Computed values

Compound, Space group, Functional, Result
C8H11N9O5, "P21/m, no. 11", r2SCAN with spin–orbit coupling, r2SCAN Eg w/ SOC 2.20 eV
LaIrGeN, P4/nmm, r²SCAN, ⟨q_Bader⟩(La) 1.83 e; ⟨q_Bader⟩(Ir) -0.84 e; ⟨q_Bader⟩(Ge) 0.73 e; ⟨q_Bader⟩(N) -1.72 e
Sc4GeSbTe2, P2/m, r²SCAN, ε′(633 nm) 6.6; imaginary relative permittivity (2nk) at 633 nm 14
LiMg2HgF8, "Cmmm, no. 65", r²SCAN, electron density-of-states effective mass 15 m_e; Nc at room temperature 1.4e+21 cm^-3; energy of the next same-spin conduction band above the lowest conduction band 4.24 eV; hole mass 1.7 m_e; hole DOS effective mass 8.8 m_e; effective density of states in the valence band at room temperature 6.6e+20 cm^-3
MgRuGa, "I4mm, no. 107", r²SCAN, partial DOS of Ru 4d states at EF per eV and Ru atom 0.61; partial DOS of Ga 4s states at EF per eV and Ga atom 0.073; partial DOS of Ga 4p states at EF per eV and Ga atom 0.35
Ca2GeAs2, "P21/c, no. 14", r²SCAN, elastic constant C44 29.3 GPa; elastic constant C55 26.6 GPa; elastic constant C66 29.2 GPa; elastic constant C15 4.7 GPa; elastic constant C25 -11.1 GPa; elastic constant C35 8.8 GPa
K2Co2PdO6, C2/m, r2SCAN+U shifted to the HSE06 gap, zero-frequency electronic refractive index 2.24; high-frequency dielectric constant 5.02; index of refraction at 589 nm 2.36; long-wavelength refractive-index anisotropy 0.326; double refraction for 589 nm light 0.389; Abbe value 13
MoCrB2, "I-4m2, no. 119", r²SCAN, 4d orbital population per Mo atom (occupied states) 5.1; Mo 4d-band center vs. EF (occupied states) -3.84 eV; 3d orbital population per Cr atom (occupied states) 5.1; Cr 3d-band center vs. EF (occupied states) -2.65 eV; 2p orbital population per B atom (occupied states) 2.5; B 2p-band center vs. EF (occupied states) -5.23 eV